First-principles data

In₂Al₃As₄Sb (space group No. 8), neutral interstitial Sb, 30-site supercell by LDA (remark: doubtful) => total spin moment per cell 0.325 Bohr magnetons, maximum spin magnetic moment on a single atom 0.056 Bohr magnetons
GeSi₃ (space group No. 156), neutral Ge vacancy (site 3 of 4), 48-site supercell by PBE (remark: doubtful) => total spin moment per cell 0.218 Bohr magnetons, maximum spin magnetic moment on a single atom 0.026 Bohr magnetons
BiSb₃Se₃Te₃ (space group No. 8), neutral Bi on the Se site (next to 3 Bi and 3 Sb), 30-site supercell by HSE06 (remark: doubtful) => total spin moment per cell 0.497 Bohr magnetons, maximum spin magnetic moment on a single atom 0.107 Bohr magnetons
CdS (space group No. 119), Mn replacing Cd, biaxial ε_∥ = +2% on (001), 6.25% Mn by PBE => total spin moment per cell 5 Bohr magnetons, maximum spin magnetic moment on a single atom 4.104 Bohr magnetons
YSc2N3 (space group C2/m), Si substituting for N (site 1 of 2), 1 in 15 by PBE (remark: doubtful) => total spin moment per cell 0.107 Bohr magnetons, maximum spin magnetic moment on a single atom 0.018 Bohr magnetons
GeSi₅ (space group No. 36), neutral Si vacancy (site 2 of 5), 36-site supercell by PBEsol (remark: doubtful: the moment doesn't fit the electron count, so bands are partly filled on this k-mesh) => total spin moment per cell 0.704 Bohr magnetons, maximum spin magnetic moment on a single atom 0.150 Bohr magnetons
Sn3GeO8 (space group Pmmm), neutral Sn vacancy (site 1 of 3), 24-atom cell by PBEsol => total spin moment per cell 3.967 Bohr magnetons, maximum spin magnetic moment on a single atom 0.354 Bohr magnetons
Hf₃S₅Se (space group No. 156), neutral Hf vacancy (site 2 of 3), 36-site supercell by rev-vdW-DF2 (remark: doubtful: the moment doesn't fit the electron count, so bands are partly filled on this k-mesh) => total spin moment per cell 1.621 Bohr magnetons, maximum spin magnetic moment on a single atom 0.178 Bohr magnetons
2H-WSe2 (space group P63/mmc), neutral W vacancy, 24-atom cell by B3LYP (remark: doubtful: the moment doesn't fit the electron count, so bands are partly filled on this k-mesh) => total spin moment per cell 1.5 Bohr magnetons, maximum spin magnetic moment on a single atom 0.170 Bohr magnetons
BiSb₃Se₆, neutral Se vacancy (site 4 of 6) in a sheet, 20-site supercell by HSE03 => total spin moment per cell 0.000 Bohr magnetons, maximum spin magnetic moment on a single atom 0.000 Bohr magnetons
rocksalt MgO, neutral interstitial H, 32-site supercell by AM05 => total spin moment per cell 1 Bohr magnetons, maximum spin magnetic moment on a single atom 0.455 Bohr magnetons
LaAlO₃ (space group No. 74), Zn replacing Al, on 1 of 8 sublattice sites by optB86b-vdW => total spin moment per cell 0.999 Bohr magnetons, maximum spin magnetic moment on a single atom 0.112 Bohr magnetons
Ba₂ZrTiO₆ (space group No. 225), N replacing O, doped with 8.33% nitrogen by mBJ => total spin moment per cell 1 Bohr magnetons, maximum spin magnetic moment on a single atom 0.563 Bohr magnetons
Cd₃HgTe₄ (space group No. 160), Sb replacing Te (site 4 of 4), on 1 of 16 sublattice sites by PBEsol (remark: doubtful) => total spin moment per cell 0.471 Bohr magnetons, maximum spin magnetic moment on a single atom 0.059 Bohr magnetons
Ge₂Si₃O₁₀ (space group No. 5), In replacing Ge, on 1 of 4 sublattice sites by PBEsol => total spin moment per cell 1 Bohr magnetons, maximum spin magnetic moment on a single atom 0.122 Bohr magnetons
Ruddlesden–Popper Sr₃Ti₂O₇, La replacing Sr (12-fold site), on 1 of 12 sublattice sites by PBEsol+U (remark: doubtful: the moment doesn't fit the electron count, so bands are partly filled on this k-mesh) => total spin moment per cell 0.556 Bohr magnetons, maximum spin magnetic moment on a single atom 0.068 Bohr magnetons